First-principles data

bare copper(100), RuO4 adsorbed, 1.01 nm² of surface per supercell
functional: transition-state theory on rev-vdW-DF2//r²SCAN+rVV10
remark: this method missed its lab check on desorption
kB T² d ln k_des/dT for molecular desorption at 250 °C: 2.57 eV
base-10 logarithm of the rate constant for desorption of the intact molecule in s⁻¹ at 150 °C: -14.5
base-10 logarithm of the rate constant for desorption of the intact molecule in s⁻¹ at 250 °C: -8.7
base-10 logarithm of the rate constant for desorption of the intact molecule in s⁻¹ at 350 °C: -4.7
base-10 logarithm of the rate constant for desorption of the intact molecule in s⁻¹ at 450 °C: -1.9